RP-phase Sr3Hf2O7, (001)-oriented film, biaxial strain 0%, space group Cmc2₁ (No. 36), a ≤ b along the ideal Ruddlesden-Popper cell axes / DFT-LDA (remark: the same calculation in r2SCAN+rVV10 missed its lab check; r2SCAN+rVV10 missed a lab check of how strain shifts anatase's soft mode) / soft-mode frequency along a: 90 cm-1 / soft-mode frequency along b: 90 cm-1 / soft-mode share of the ionic permittivity along a: 0.11 / soft-mode share of the ionic permittivity along b: 0.11
perovskite SrZrO3 with 1 Bi for Sr and 1 K for Sr in 8 formula units, lowest arrangement found, stress-free, space group P1, pseudocubic axes a ≤ b ≤ c / r²SCAN+rVV10 (remark: this method missed its lab check; functionals give different space groups; the cell is polar, so this may be a frozen ferroelectric's response) / soft-mode frequency along a: 213 cm-1 / soft-mode frequency along b: 61 cm-1 / soft-mode frequency along c: 53 cm-1 / soft-mode share of the ionic permittivity along a: 0.15 / soft-mode share of the ionic permittivity along b: 0.14 / soft-mode share of the ionic permittivity along c: 0.15
(Bi, Na) co-doped BaZrO3 perovskite (1 Bi and 1 Na on Ba sites per 8 f.u.), lowest in energy of the configurations tested, no applied stress, space group Pm, referred to pseudocubic axes a ≤ b ≤ c / GGA-PBEsol (remark: the same calculation in r2SCAN+rVV10 missed its lab check; the cell is polar, so this may be a frozen ferroelectric's response; its force constants are noisier than usual) / soft-mode frequency along a: 105 cm-1 / soft-mode frequency along b: 38 cm-1 / soft-mode frequency along c: 120 cm-1 / soft-mode share of the ionic permittivity along a: 0.14 / soft-mode share of the ionic permittivity along b: 0.28 / soft-mode share of the ionic permittivity along c: 0.11